{"compound": "MgTiCu₄", "space_group": "F4̄3m, no. 216", "system": "in the MgHfCu₄ lattice", "method": "DFT-LDA", "DOS within ~0.2 eV of EF [states/eV per atom]": 0.578}
{"compound": "ScZnIn2", "space_group": "P4/mmm", "method": "DFT (r2SCAN)", "DOS within ~0.2 eV of EF [states/eV per atom]": 0.306, "mean magnitude of the group velocity on the Fermi surface [10⁵ m/s]": 8.363}